compound  system  theory  average N–Zn bond length (4 bonds of the defect N, 72-site supercell, single k-point) [Å]  average F–Zn bond length (3 bonds of the defect F, 72-site supercell, single k-point) [Å]
zinc monoxide (ZnO)  complex formed by a N-for-O substitution and a F-for-O substitution, defect charge 0, Cs point symmetry  HSE06 at r2SCAN's lattice  1.906  2.129